When Mg2CdZn3Se6 (P3m1) is calculated with DFT (PBEsol) (remark: doubtful), the ⟨ε∞⟩ is 6.411 and the polarization-averaged long-wavelength refractive index is 2.532.
We ran MACE-MPA-0 (machine-learned potential) on TaOsRh2 (P4/mmm) and found that its Hill shear modulus is 160.6 GPa, its aggregate Young's modulus Y (VRH) is 409.1 GPa, its elastic stiffness c11 is 451.9 GPa, its elastic stiffness c12 is 252.4 GPa, its elastic stiffness c13 is 203.9 GPa and its elastic stiffness c33 is 493.8 GPa.
When tetragonal Hf2NbIn (P4/mmm) is calculated with HSE06 hybrid DFT, the computed band gap is 0.00 eV.
As measured, unstrained ZrC (Fm-3m) has a zone-centre TO phonon of 13 THz (zone-centre optical mode, TO and LO not distinguished). We ran DFT (PBEsol) on rock-salt ZrC (under uniaxial strain of +2% in the [111] direction, other dimensions fixed) (remark: without LO-TO splitting) and found that its highest Γ-point phonon frequency is 433 cm-1.
We ran HSE06 hybrid DFT on monoclinic Co2Cu5Ni (P2/m) (remark: doubtful: the cell isn't fully relaxed) and found that its computed band gap is 0.00 eV.
When orthorhombic Mg2SiTe2Se2 (Fmm2) is calculated with r2SCAN meta-GGA, the hole effective mass (harmonic mean over directions) is 0.833 m_0, the maximum zone-centre vibrational frequency of the computational cell is 411.5 cm-1 and the mixing energy relative to Mg2SiSe4 and Mg2SiTe4 in the I-42m structure is 8.673 meV atom⁻¹.
When rhombohedral In7P2As2Sb3 (R3m) (uniaxial [0001] strain of +2.4%) is calculated with DFT (PBEsol), the lowest zone-center optical phonon frequency (negative if imaginary) is 21.73 cm-1.
When monoclinic InGaAl2SbAs3 (Cm) is calculated with HSE06 hybrid DFT, the computed band gap is 0.00 eV.
When tetragonal Ba2TaSnO6 (P4/mmm) (P = 8 GPa) is calculated with HSE06 hybrid DFT, the density of states within about 0.2 eV of the Fermi energy is 0.134 states/eV per atom.
We ran DD-r2SCANH on cubic Ra2TlTaO6 (Fm-3m) and found that its computed direct gap Eg,dir is 4.383 eV.
When triclinic Cd2Mg3ZnS6 (P1) is calculated with HSE06 hybrid DFT, the compression modulus is 61 GPa.
We ran r2SCAN meta-GGA on PbCd2Se2S (Cm) and found that its average distance from S to its 3 nearest neighbors is 2.528 Å and its average distance from Se to its 3 nearest neighbors is 2.714 Å.